Simulation summary

[PBEsol] Ta3W4 (space group I4/mmm): bulk modulus = 272 GPa
[MACE-MPA-0 (machine-learned potential)] SnAlMo4 (space group I422): bulk modulus = 201 GPa
[MACE-MPA-0 (machine-learned potential)] CoFe2Cr (space group I-4m2): bulk modulus = 135 GPa
[MACE-MPA-0+D3(BJ) (machine-learned potential)] ScAlGe2O7 (space group C2): bulk modulus = 155 GPa
[SevenNet-l3i5 (machine-learned potential)] BaGeTeO6 (space group P-6c2): bulk modulus = 90 GPa
[HSE06] Y2Pd6In (space group P-3m1): bulk modulus = 114 GPa
[r2SCAN] In6NiCuPd4 (space group I4/mmm): bulk modulus = 127 GPa
[SevenNet-l3i5 (machine-learned potential)] TaLa3Se7 (space group Cmcm): bulk modulus = 39 GPa